{"formula": "BaAl2Se4", "sg": "Cccm", "xc": "DD-RSH-CAM with spin-orbit coupling", "calculated band-gap energy [eV]": 4.6}
{"formula": "Th2Os", "sg": "P6/mmm", "xc": "r2SCAN+rVV10", "calculated band-gap energy [eV]": 0.0}
{"formula": "Al2H3F3", "sg": "P1", "xc": "HSE06 hybrid DFT", "calculated band-gap energy [eV]": 6.1}
{"formula": "demicheleite-(Br) (BiSBr)", "sg": "Pnma", "measured": "band gap 1.88 eV (SbSI type)", "xc": "DD-RSH-CAM with spin-orbit coupling", "calculated band-gap energy [eV]": 2.3}
{"formula": "monoclinic K₂YInO₄", "sg": "P2/m", "xc": "HSE06 hybrid DFT", "calculated band-gap energy [eV]": 4.1}
{"formula": "monoclinic PbThF₈", "sg": "Pc", "xc": "r2SCAN+rVV10", "calculated band-gap energy [eV]": 3.0}
{"formula": "monoclinic RbI₇", "sg": "Pc", "xc": "r2SCAN+rVV10", "calculated band-gap energy [eV]": 1.4}
{"formula": "trigonal Na₂B₃N₃S", "sg": "P321", "xc": "HSE06 hybrid DFT", "calculated band-gap energy [eV]": 3.2}